ScIn6GaN8 (C2/m), neutral vacant N site (Va_N) (site 3 of 4), 32-site supercell, all Δμ = 0 relative to the elemental phases; SevenNet-0 (machine-learned potential); defect formation enthalpy ΔH_f: 2.1 eV
ScNi2Si (P63/mmc), neutral Ni-on-Si antisite, 32-atom cell, from the pure elements; r2SCAN+rVV10; defect formation enthalpy ΔH_f: 2.4 eV
MgCdZn4O6 (P3), neutral vacant Zn site (Va_Zn) (site 2 of 2), 36-site supercell, all Δμ = 0 relative to the elemental phases; DFT-PBEsol; defect formation enthalpy ΔH_f: 6.1 eV
BaWN3 (P1), neutral vacant N site (Va_N) (site 4 of 6), 30-site supercell, all Δμ = 0 relative to the elemental phases; DFT-PBEsol; defect formation enthalpy ΔH_f: 2.4 eV